Simulation summary

| Compound | Space group | Case | Theory | Remark | Result |
|---|---|---|---|---|---|
| Cd4SeTe3 | P4/mmm | - | DFT (LDA) | - | density of states within about 0.2 eV of the Fermi level 0.395 states/eV per atom |
| WZrSeTe3 | P3m1 | -2.25% uniaxial strain along [1-100], other dimensions held | rev-vdW-DF2 | - | density of states within about 0.2 eV of the Fermi level 0.395 states/eV per atom |
| lithium indium oxide | P4/mmm | - | rev-vdW-DF2 | - | density of states within about 0.2 eV of the Fermi level 0.096 states/eV per atom; elastic constant C11 268.8 GPa; elastic constant C12 133.9 GPa; elastic constant C13 20.45 GPa; elastic constant C33 333.2 GPa; elastic constant C44 -10.64 GPa |
| BaZn | Pm-3m | - | DFT (PBEsol) | - | density of states within about 0.2 eV of the Fermi level 0.732 states/eV per atom; mean Fermi velocity 6.352 10⁵ m/s; Drude plasma energy (mean over directions) 5.079 eV; resistivity times mean free path, ρλ (mean over directions) 12.94 10⁻¹⁶ Ω m² |
| hafnium platinum silicide (HfPtSi2) | Pmn2_1 | -3.6% biaxial strain in the (001) plane, other dimensions held | PW91 | - | density of states within about 0.2 eV of the Fermi level 0.276 states/eV per atom |
| elemental silver | - | - | rSCAN | doubtful | density of states within about 0.2 eV of the Fermi level 0.257 states/eV per atom |
| bcc ruthenium metal | - | - | DFT (PBEsol) | - | density of states within about 0.2 eV of the Fermi level 1.893 states/eV per atom; mean Fermi velocity 3.779 10⁵ m/s; energy relative to the hcp structure 661.2 meV/atom |
| MoVSSe3 | P3m1 | -1% biaxial strain in the (0001) plane | PBE+D3(BJ) | - | density of states within about 0.2 eV of the Fermi level 0.333 states/eV per atom; spin polarisation near the Fermi level -37.02 %; largest spin moment on one atom 0.732 μB; energy relative to the unstrained cell 2.525 meV/atom; mean in-plane stress, positive in tension -2.164 GPa |
| tantalum molybdenum nitride (TaMoN) | P4/nmm | - | DFT (PBE) | - | density of states within about 0.2 eV of the Fermi level 0.258 states/eV per atom |
| B2 PdAl | Pm-3m | - | DFT (PBEsol) | - | density of states within about 0.2 eV of the Fermi level 0.317 states/eV per atom; mean Fermi velocity 10.46 10⁵ m/s |
| Nb-W-Mo compound NbW2Mo | Pm | +1.5% uniaxial strain along [100], other dimensions held | DFT (PBEsol) | - | density of states within about 0.2 eV of the Fermi level 0.424 states/eV per atom; mean Fermi velocity 7.409 10⁵ m/s |
| ruthenium nickel germanide (RuNiGe2) | P4/mmm | on the lattice of RuNiSi2 | DFT (PBE) | - | density of states within about 0.2 eV of the Fermi level 0.427 states/eV per atom; mean Fermi velocity 4.691 10⁵ m/s |